First-principles data

formula	case	functional	remark	result
third transition state in the aqueous cleavage of the Si-Si bond of SiH(SiH3)2-SiH3 (a cluster model of silicon) by OH⁻	3 further explicit waters, etchant at 1 mol/L, associative path; at this point: H transfer	ωB97M-V/SMD//B3LYP-D4	-	intrinsic atomic orbital charge on the central Si 0.66 e; intrinsic atomic orbital charge on the leaving Si -0.08 e
amorphous phase of InGaZnO4 (3 K/ps quench)	O atom (bonded to 1 In, 1 Ga and 2 Zn; 3.75 Å from the defect) at an O vacancy (charge +2; the missing O was bonded to 3 Ga; nearest metals Ga at 1.7 Å, Ga at 2.1 Å, Ga at 2.7 Å, Ga at 2.7 Å and In at 3.3 Å)	HSE06 on r2SCAN geometries	such values missed their lab check; a learned potential made the glass; includes a lasting rearrangement of the glass	quadrupole coupling C_Q of ¹⁷O -3.35 MHz
monoclinic ZrO2(001) on amorphous SiO2	mean line of the regular O atoms inside the amorphous SiO2 in a stack	PBEsol ΔSCF on HSE06 geometries	one small model of the interface; includes this model's interface dipole	core-level O 1s binding energy (from the valence band maximum of monoclinic ZrO2, calibrated to one measured line) 530.31 eV
OH-terminated amorphous SiO2 (4.1 OH nm⁻²)	reaction O-H* + BuCN → O-(BuCN·H)* (BuCN = pentanenitrile), in-plane cell area 1.45 nm²	HSE06-D3(BJ)//r2SCAN+rVV10	r2SCAN+rVV10 missed its lab check on barriers; a lower path may exist; one patch of a glass that a learned potential made; the slab has a lower form	activation barrier (from the adsorbed state) 2.05 eV; transition-state energy (relative to the separated reactants) 0.73 eV